First-principles data

A Ni substitutional on Ir in IrRh7 (Fm-3m) (1 out of 4) was studied in optB88-vdW, where its density of states within about 0.4 eV of the Fermi level equals 1.327 states/eV per atom.
A neutral vacancy on the Zr sublattice (site 3 of 3) in YZr5N6 (C2/m) (36-atom supercell) was studied in r2SCAN, where its density of states within about 0.4 eV of the Fermi level equals 0.240 states/eV per atom.
A neutral Ca vacancy in Ca2Rh3Zn (R-3m) (24-atom cell) was studied in HSE06, where its density of states within about 0.4 eV of the Fermi level equals 0.497 states/eV per atom.
A neutral vacancy on the Sr sublattice (16-fold site) in Sr5Al6 (P-6m2) (33-atom supercell) was studied in WC, where its density of states within about 0.4 eV of the Fermi level equals 0.660 states/eV per atom.
Ni3Cu (Imm2) was studied in r2SCAN, where its density of states within about 0.4 eV of the Fermi level equals 1.056 states/eV per atom, its spin polarisation near the Fermi level equals -68.60 % and its largest spin moment on one atom equals 0.667 μB.
Sc3RuAl3Sn2 (P-62m) was studied in r2SCAN+SOC, where its density of states within about 0.4 eV of the Fermi level equals 0.286 states/eV per atom.
Within HSE06, ZrV9Mo2Si4 (P1) (far pair) is found to have a density of states within about 0.4 eV of the Fermi level of 0.738 states/eV per atom.
Within PBEsol, Nb2Mo3N5 (P-6m2) is found to have a density of states within about 0.4 eV of the Fermi level of 0.435 states/eV per atom.
In substituting for Al (site 1 of 3) in Pd4NiAl5 (P4/mmm) (1 in 20) was studied in r2SCAN+rVV10, where its density of states within about 0.4 eV of the Fermi level equals 0.332 states/eV per atom.
Ti9InPd17 (I4mm) was studied in PBEsol, where its density of states within about 0.4 eV of the Fermi level equals 0.592 states/eV per atom.
Within optB88-vdW, a neutral vacancy on the Ti sublattice in TiAl2 (P63/mmc) (36-atom supercell) is found to have a density of states within about 0.4 eV of the Fermi level of 0.529 states/eV per atom.
Within PBEsol, RbKMoCl4Br2 (C2) is found to have a density of states within about 0.4 eV of the Fermi level of 0.403 states/eV per atom, a spin polarisation near the Fermi level of 99.36 % and a largest spin moment on one atom of 1.425 μB.